{"formula": "TiNb10", "sg": "C2/m, #12", "xc": "r2SCAN", "Ti 3d PDOS per atom integrated over occupied states": 2.7, "barycentre of the filled part of the Ti 3d band referenced to the Fermi energy [eV]": -1.23, "Nb 4d PDOS per atom integrated over occupied states": 4.3, "barycentre of the filled part of the Nb 4d band referenced to the Fermi energy [eV]": -1.64}